Computed values

A surface Hf atom (bonded to 6 O, and to N of the adsorbate; 1.9 Å below the adsorbate-free surface's top heavy atom) beside intact adsorbed pyridine on hydroxylated monoclinic HfO2(-111), with 2.3 terminal OH, 2.3 bridging OH and 2.3 H2O per nm² (coverage 0.76 per nm²) was studied in PBEsol ΔSCF on r2SCAN+rVV10 geometries (remark: its lab check passed, but had no case like this; its calibration, in a metal, may not carry over; less sure for a transition metal in a compound), where its Hf 4f7/2 binding energy (referenced to the vacuum level of the adsorbate-free surface, calibrated to one measured line) equals 20.71 eV.